Simulation summary

r2SCAN meta-GGA predicts that strontium gold oxide (SrAu$_{2}$O$_{4}$) [I4$_{1}$/a, No. 88] has a total magnetic moment per atom of 0.0 μB per atom. r2SCAN meta-GGA predicts that DyGaAl [P63/mmc] has a bulk modulus of 76 GPa.